DFT results

hexagonal BaZnGe (barium zinc germanide) in P6₃/mmc by r²SCAN => Fermi-level density of states 0.17 per eV per atom
tetragonal PrAu₂Si₂ (praseodymium gold silicide) in I4/mmm by r²SCAN => bulk modulus 121 GPa
orthorhombic Ta₂NiP (tantalum nickel phosphide) in Amm2 by r²SCAN => nearest-neighbour Ni–P distance 2.17 Å, nearest-neighbour Ta–Ni distance 2.59 Å, nearest-neighbour Ta–P distance 2.59 Å
tetragonal Sr₂IrPt₃As₄ (strontium iridium platinum arsenide) in P4̄m2 by r²SCAN => free-carrier plasma frequency 3.78 eV, vF,rms 4.06 ×10⁵ m/s, product of electrical resistivity ρ and carrier mean free path λ 16.1 ×10⁻¹⁶ Ω m², ωp,min 2.43 eV, maximum plasma frequency 4.30 eV, ρλ along the most favorable axis 12.2 ×10⁻¹⁶ Ω m²
trigonal K2 O8 Rb1 V2 Yb1 in P3̄m1 by HSE => calculated band gap Eg 4.8 eV
tetragonal Ba₅P (barium phosphide) in P4/mmm by r²SCAN => calculated band gap Eg 0.0 eV
cubic ordered Sr₀.₅Ca₀.₅Rh₂ in F4̄3m by r²SCAN => free-carrier plasma energy without interband screening 4.58 eV, energy of the lowest-lying plasmon 9.67 eV, plasmonic FOM (−Re ε/Im ε) at 633 nm 0.77, absorptance averaged over the solar spectrum in the opaque limit 31 %, VLT (10 nm film) 26 %, mean interband ε″ (800–2500 nm) 52
Sc6CoSe2 in P-62m by r²SCAN => formation enthalpy -0.8 eV per atom